Computed values

At the PBEsol on HSE06 geometries level, a Ba–H defect pair (Ba_Hf–Hᵢ) in monoclinic HfO₂ (charge 0, spin 1/2, about C1 symmetry, nucleus: Hf with 8 O at 2.04 to 2.88 Å, 2.15 Å from the atom with the most spin) (remark: this charge is never the stable one; the isotropic part lacks core polarization) shows an isotropic ¹⁷⁷Hf hyperfine coupling a of -8.82 MHz and an axial ¹⁷⁷Hf hyperfine coupling b (A∥ = a + 2b) of -0.42 MHz.